{"formula": "ScNiGe", "sg": "Pnma", "xc": "DFT (r2SCAN)", "volume [Å³ per atom]": 15.4}
{"formula": "Ti5Ni3", "sg": "P4/mmm", "case": "Mn substituting for Ti (14-fold site), 1 in 20", "xc": "DFT (PBEsol)", "substitution energy [eV]": 0.45}
{"formula": "orthorhombic Ca2SnS4", "sg": "Pbam", "case": "neutral S on the Sn site, 28-atom simulation cell", "xc": "DFT (r2SCAN)", "mean outward shift of the defect site's first shell of neighbours [Å]": -0.037, "largest shift of a host atom [Å]": 0.746}
{"formula": "monoclinic zinc molybdate", "sg": "C2/c", "case": "nanosheet, number of layers: 1", "xc": "r2SCAN+rVV10", "electron affinity [eV]": 4.62}
{"formula": "Au2Sn", "sg": "I4/mmm", "case": "(101) surface, 17.0 Å film", "xc": "DFT-LDA", "work function [eV]": 4.44}
{"formula": "hexagonal LaAuSi", "sg": "P63/mmc", "case": "neutral La interstitial, 24-atom simulation cell", "xc": "vdW-DF-cx", "density of states within about 0.4 eV of the Fermi level [states/eV per atom]": 0.511}
{"formula": "Cd2HgZn3S6", "sg": "P3m1", "case": "Sb substituting for S (next to 1 Hg and 3 Zn), 1 in 18", "xc": "hybrid DFT (HSE06)", "remark": "doubtful: the k-mesh, or the interpolation on it, may be too coarse", "calculated widest gap near the Fermi level [eV]": 1.490}
{"formula": "orthorhombic BaAu", "sg": "Pnma", "case": "Zn dopant on an Au site, 1 out of 16", "xc": "SevenNet-l3i5 (machine-learned potential)", "substitution energy [eV]": 1.04}